DFT results

At the r2SCAN meta-GGA level, a neutral missing N atom (V_N) in YHf2N4 (No. 122) shows a net magnetic moment of the vacancy supercell relative to the pristine supercell of 0.00 μ_B.
At the r2SCAN meta-GGA level, a neutral Ga vacancy in CuBe2GaSe4 (I-4) shows a net magnetic moment of the vacancy supercell relative to the pristine supercell of 2.43 μ_B.
At the r2SCAN meta-GGA level, a neutral missing O atom (Va_O) in Pd2VO6 (No. 136) shows a net magnetic moment of the vacancy supercell relative to the pristine supercell of 2.06 μ_B.
At the r2SCAN meta-GGA level, a neutral Ni vacancy in TaNiAl (F-43m) shows a net magnetic moment of the vacancy supercell relative to the pristine supercell of 0.00 μ_B.
At the r2SCAN+U level, a neutral missing O atom (V_O) in Mg2HfTiO6 (No. 146) shows a net magnetic moment of the vacancy supercell relative to the pristine supercell of 0.00 μ_B.
At the r2SCAN meta-GGA level, a neutral missing O atom (V_O) in YBi(BO3)2 (No. 148) shows a net magnetic moment of the vacancy supercell relative to the pristine supercell of 0.00 μ_B.
According to r2SCAN meta-GGA, a neutral missing Sc atom (V_Sc) in Sc3Hf6Co8 (No. 83) has a net magnetic moment of the vacancy supercell relative to the pristine supercell of -1.76 μ_B.
According to r2SCAN meta-GGA, a neutral N vacancy in MnScN (P4/mmm) has a net magnetic moment of the vacancy supercell relative to the pristine supercell of -0.29 μ_B.
At the r2SCAN meta-GGA level, a neutral missing N atom (V_N) in YPa3N6 (No. 206) shows a net magnetic moment of the vacancy supercell relative to the pristine supercell of 0.50 μ_B.
According to r2SCAN meta-GGA, a neutral missing Mg atom (V_Mg) in Mg5PdCd4Si10P20 (No. 82) has a net magnetic moment of the vacancy supercell relative to the pristine supercell of 0.00 μ_B.
According to r2SCAN+rVV10, a neutral missing Ag atom (V_Ag) in YAgSe (No. 62) has a net magnetic moment of the vacancy supercell relative to the pristine supercell of 0.00 μ_B.
At the r2SCAN+rVV10 level, a neutral missing N atom (V_N) in Sc5ZrN4 (No. 22) shows a net magnetic moment of the vacancy supercell relative to the pristine supercell of 0.00 μ_B.
At the r2SCAN meta-GGA level, a neutral missing N atom (V_N) in AlSi3N (No. 9) shows a net magnetic moment of the vacancy supercell relative to the pristine supercell of 1 μ_B.
According to r2SCAN meta-GGA, a neutral missing Bi atom (V_Bi) in monoclinic bismuth scandium oxide has a net magnetic moment of the vacancy supercell relative to the pristine supercell of 1 μ_B.
At the r2SCAN meta-GGA level, a neutral missing Rh atom (V_Rh) in Gd25Rh53 (No. 146) shows a net magnetic moment of the vacancy supercell relative to the pristine supercell of 0.85 μ_B.
At the r2SCAN meta-GGA level, a neutral O vacancy in DyTm3O6 (Ia-3) (remark: 4f moments left out) shows a net magnetic moment of the vacancy supercell relative to the pristine supercell of 0.00 μ_B.
According to r2SCAN+rVV10, a neutral missing Te atom (V_Te) in KBa7Bi2SbTe3 (No. 1) has a net magnetic moment of the vacancy supercell relative to the pristine supercell of 0.00 μ_B.
According to r2SCAN meta-GGA, a neutral O vacancy in CaCu5V2O12 (Pn-3) has a net magnetic moment of the vacancy supercell relative to the pristine supercell of -2 μ_B.
At the r2SCAN meta-GGA level, a neutral missing N atom (V_N) in Ca2BeN2 (No. 139) (remark: unsure) shows a net magnetic moment of the vacancy supercell relative to the pristine supercell of 0.00 μ_B.
According to r2SCAN+rVV10, a neutral Bi vacancy in La4YAu2Bi (I4/mcm) has a net magnetic moment of the vacancy supercell relative to the pristine supercell of 0.24 μ_B.
According to r2SCAN meta-GGA, a neutral missing O atom (V_O) in double perovskite Sr2CoNbO6 (No. 225) has a net magnetic moment of the vacancy supercell relative to the pristine supercell of 2 μ_B.
At the r2SCAN meta-GGA level, a neutral missing Zn atom (V_Zn) in TlAg2Zn2(AsO4)3 (No. 142) (remark: unsure) shows a net magnetic moment of the vacancy supercell relative to the pristine supercell of 0.00 μ_B.
At the r2SCAN meta-GGA level, a neutral missing N atom (V_N) in NaSi6N4 (No. 1) shows a net magnetic moment of the vacancy supercell relative to the pristine supercell of 0.00 μ_B.
At the r2SCAN meta-GGA level, a neutral missing O atom (V_O) in KWO3 (No. 221) shows a net magnetic moment of the vacancy supercell relative to the pristine supercell of 0.00 μ_B.
According to r2SCAN+rVV10, a neutral missing N atom (V_N) in In2AlN3 (No. 9) has a net magnetic moment of the vacancy supercell relative to the pristine supercell of 0.00 μ_B.
At the r2SCAN meta-GGA level, a neutral missing O atom (V_O) in Ba7Ta8O24 (No. 139) shows a net magnetic moment of the vacancy supercell relative to the pristine supercell of 0.00 μ_B.
At the r2SCAN meta-GGA level, a neutral missing O atom (Va_O) in PaVO5 (No. 57) shows a net magnetic moment of the vacancy supercell relative to the pristine supercell of 1.92 μ_B.
At the r2SCAN+rVV10 level, a neutral missing Te atom (V_Te) in InSb2Te4 (No. 166) shows a net magnetic moment of the vacancy supercell relative to the pristine supercell of 0.00 μ_B.
At the r2SCAN+rVV10 level, a neutral missing Ge atom (V_Ge) in CsCuZnAl4Ge4S12 (No. 82) shows a net magnetic moment of the vacancy supercell relative to the pristine supercell of 0.01 μ_B.
At the r2SCAN meta-GGA level, a neutral Mg vacancy in MgPd2Cu (P4/mmm) shows a net magnetic moment of the vacancy supercell relative to the pristine supercell of 0.00 μ_B.
According to r2SCAN meta-GGA, a neutral missing N atom (V_N) in β-dimolybdenum nitride has a net magnetic moment of the vacancy supercell relative to the pristine supercell of 0.00 μ_B.
According to r2SCAN meta-GGA, a neutral O vacancy in Li2ZnZrO4 (I-4m2) has a net magnetic moment of the vacancy supercell relative to the pristine supercell of 0.00 μ_B.